Computed values

DFT-PBEsol gives Zn(Tl) in Tl₂CrFeF₆ (I4/mmm) (1 out of 6) a total spin moment ms of the cell of 23.03 Bohr magnetons and a largest local spin magnetic moment μ_spin of 3.270 Bohr magnetons.
MS-B86bl gives Zn(Mn) in HMnOCl (Cmc2₁) (1 out of 8) a total spin moment ms of the cell of 5 Bohr magnetons and a largest local spin magnetic moment μ_spin of 4.555 Bohr magnetons.
DFT (LDA) predicts that In(Al) (next to 6 Al, 3 Co, 2 Ni and 3 Rh) in RhCoNiAl₃ (P3m1) (with 16.7% indium) (remark: doubtful) has a total spin moment ms of the cell of 0.618 Bohr magnetons.
PBEsol+SOC gives Co(Ga) in hexagonal InGaO₃ (P6₃/mmc) (1 out of 8) a total spin moment ms of the cell of 2.017 Bohr magnetons, a largest local spin magnetic moment μ_spin of 1.669 Bohr magnetons and a maximum absolute local orbital moment of 0.011 Bohr magnetons.
TPSS predicts that V(Ba) (q = 0) (site 2 of 2) in Ba₃Ru₂NiO₉ (P3̄m1) (30 atoms per supercell) (remark: not the ground state; doubtful: the moment doesn't fit the electron count, so bands are partly filled on this k-mesh) has a total spin moment ms of the cell of 10.42 Bohr magnetons and a largest local spin magnetic moment μ_spin of 1.729 Bohr magnetons.
rSCAN predicts that Y(Ca) in scheelite calcium tungstate (with 25% yttrium) has a total spin moment ms of the cell of 1 Bohr magnetons and a largest local spin magnetic moment μ_spin of 0.353 Bohr magnetons.
optB88-vdW predicts that Sb(Ga) (q = 0) (site 5 of 5) in InGa₅AsSb₅ (P3m1) (36 atoms per supercell) (remark: doubtful) has a total spin moment ms of the cell of 0.445 Bohr magnetons and a largest local spin magnetic moment μ_spin of 0.040 Bohr magnetons.
DFT (LDA) gives P(N) (site 1 of 3) in a sheet of copper(II) tetracyanoborate (1 out of 8) a total spin moment ms of the cell of 1 Bohr magnetons and a largest local spin magnetic moment μ_spin of 0.646 Bohr magnetons.
BEEF-vdW gives Si substituting for P in chalcopyrite CdGeP2 (I-42d) (1 in 16) a total spin moment ms of the cell of 0.940 Bohr magnetons and a largest local spin magnetic moment μ_spin of 0.165 Bohr magnetons.
DFT-r2SCAN predicts that Sb(Se) (site 3 of 3) in Pb₈S₅Se₃ (Cm) (with 16.7% antimony) (remark: doubtful) has a total spin moment ms of the cell of 0.172 Bohr magnetons and a largest local spin magnetic moment μ_spin of 0.049 Bohr magnetons.
r2SCAN+rVV10 predicts that Fe(Zn) in Zn₂InPN₄ (Pmn2₁) (1 out of 8) has a total spin moment ms of the cell of 4 Bohr magnetons and a largest local spin magnetic moment μ_spin of 3.275 Bohr magnetons.
AM05 gives Pb substituting for Sc (site 2 of 2) in Sc2InAlN4 (P4mm) (1 in 8) (remark: doubtful) a total spin moment ms of the cell of 0.356 Bohr magnetons and a largest local spin magnetic moment μ_spin of 0.078 Bohr magnetons.
r2SCAN+D3(BJ)-ATM gives Rh(Na) (q = 0) (site 2 of 2) in Na₂LiRhCl₆ (R3) (30 atoms per supercell) a total spin moment ms of the cell of 2 Bohr magnetons and a largest local spin magnetic moment μ_spin of 0.788 Bohr magnetons.
DFT-r2SCAN gives As(P) in MgCrP₂O₇ (C2) (with 12.5% arsenic) (remark: doubtful: the cell isn't fully relaxed) a total spin moment ms of the cell of 16 Bohr magnetons and a largest local spin magnetic moment μ_spin of 3.376 Bohr magnetons.
DFT-HSE06 predicts that Ba₄Sr₂O₅N (C2) (dopants close together) has a total spin moment ms of the cell of 2 Bohr magnetons and a largest local spin magnetic moment μ_spin of 0.952 Bohr magnetons.
DFT-r2SCAN predicts that a neutral Ba vacancy in BaHfS3 (R-3c) (30-atom cell) (remark: doubtful: the moment doesn't fit the electron count, so bands are partly filled on this k-mesh) has a total spin moment ms of the cell of 1.821 Bohr magnetons and a largest local spin magnetic moment μ_spin of 0.261 Bohr magnetons.
rVV10 gives Mn substituting for Rh in RhTeBr (P3m1) (1 in 9) a total spin moment ms of the cell of 3.926 Bohr magnetons and a largest local spin magnetic moment μ_spin of 3.861 Bohr magnetons.
TASK predicts that Si(As) in KDP-type H₆AsNO₄ (1 out of 4) has a total spin moment ms of the cell of 1 Bohr magnetons.
TASK predicts that V(Al) (q = 0) (site 4 of 4) in Ga₂Al₄N₃P₃ (Cm) (48 atoms per supercell) (remark: doubtful) has a total spin moment ms of the cell of 0.333 Bohr magnetons and a largest local spin magnetic moment μ_spin of 0.036 Bohr magnetons.
DFT-r2SCAN predicts that a neutral O vacancy (4-fold site) in BaNiSe2O8 (R-3) (36-atom cell) has a total spin moment ms of the cell of 6 Bohr magnetons and a largest local spin magnetic moment μ_spin of 1.712 Bohr magnetons.
r2SCAN+D3(BJ)-ATM gives Ir substituting for Sr in rock-salt SrO (Fm-3m) (1 in 27) a total spin moment ms of the cell of 1 Bohr magnetons and a largest local spin magnetic moment μ_spin of 0.828 Bohr magnetons.
DFT-r2SCAN predicts that V(Hf) (q = 0) (site 2 of 2) in a sheet of Hf₂ZrS₄Se₂ (36 atoms per supercell) (remark: doubtful: the moment doesn't fit the electron count, so bands are partly filled on this k-mesh) has a total spin moment ms of the cell of 1 Bohr magnetons and a largest local spin magnetic moment μ_spin of 0.233 Bohr magnetons.
TM gives Se(Na) (q = 0) (site 2 of 2) in Na₂BeGeSe₄ (I4̄) (32 atoms per supercell) (remark: doubtful) a total spin moment ms of the cell of 1 Bohr magnetons and a largest local spin magnetic moment μ_spin of 0.327 Bohr magnetons.
DD-RSH-CAM gives Zn(Sn) (q = 0) in ZnSnSiO₅ (Amm2) (48 atoms per supercell) a total spin moment ms of the cell of 2 Bohr magnetons and a largest local spin magnetic moment μ_spin of 0.644 Bohr magnetons.
DFT (LDA) predicts that Sb(Ag) in delafossite silver indium oxide (R3̄m) (1 out of 7) (remark: doubtful: the moment doesn't fit the electron count, so bands are partly filled on this k-mesh) has a total spin moment ms of the cell of 1.487 Bohr magnetons and a largest local spin magnetic moment μ_spin of 0.799 Bohr magnetons.
DFT-r2SCAN gives V(K) (q = 0) (site 2 of 2) in K₄RuN₆O₁₂ (R3̄) (46 atoms per supercell) a total spin moment ms of the cell of 1 Bohr magnetons.
Hartree-Fock gives Ga(Hg) (site 1 of 2) in Cd₅Hg₃Te₈ (Fmm2) (1 out of 6) (remark: doubtful) a total spin moment ms of the cell of 1 Bohr magnetons.
DFT (LDA) gives Ge(C) in RbCrC₂O₆ (R3̄) (1 out of 8) a total spin moment ms of the cell of 12 Bohr magnetons and a largest local spin magnetic moment μ_spin of 3.035 Bohr magnetons.
MS-PBEl predicts that La(Sr) in BaSr₂O (Fd3̄m) (1 out of 16) (remark: doubtful: the moment doesn't fit the electron count, so bands are partly filled on this k-mesh) has a total spin moment ms of the cell of 0.777 Bohr magnetons and a largest local spin magnetic moment μ_spin of 0.103 Bohr magnetons.
DFT-r2SCAN predicts that Na(Sn) in K2NiF4-type barium orthostannate (1 out of 5) has a total spin moment ms of the cell of 3 Bohr magnetons.
DFT-r2SCAN predicts that V(N) (q = 0) (site 6 of 8) in In₆GaAlN₈ (Pm) (32 atoms per supercell) (remark: doubtful) has a total spin moment ms of the cell of 0.500 Bohr magnetons and a largest local spin magnetic moment μ_spin of 0.019 Bohr magnetons.
DFT-PBEsol predicts that Fe substituting for Si in Ba3SiO5 (I4/mcm) (1 in 4) has a total spin moment ms of the cell of 4 Bohr magnetons and a largest local spin magnetic moment μ_spin of 2.740 Bohr magnetons.